crystal; space group; method; result
Ba5(PO4)3F; P63/m; HSE06; "calculated smallest valence-to-conduction band separation at the same k-point 6.95 eV; calculated E_g (with SOC) 6.92 eV"
Ra2Mg(BO3)2; R-3m, no. 166; r2SCAN; "effective mass of electrons in the (001) plane 0.49 m_0; electron mass parallel to the c-axis 0.27 m_0"